Compound  Space group  System  Functional  Result
Bi4O4SeTe  No. 65  -  DFT-PBEsol  ρ 9.627 g cm⁻³; nearest-neighbor distance averaged over all atoms 2.526 Å; average distance from Se to its 20 nearest neighbors 3.586 Å; average distance from Te to its 20 nearest neighbors 3.587 Å
TaW(100) slab  No. 65  6.4 Å thick film  DFT-r2SCAN  E_surf 3.82 J/m²